When YIn5AlN7 in R3m is calculated with PET-OMAD-S (machine-learned potential), the average volume per atom is 12 Å³/atom. When ordered Cd0.5Hg0.5S0.5Se0.5 in P222_1, no. 17 is calculated with DFT-PBEsol, the average volume per atom is 27 Å³/atom.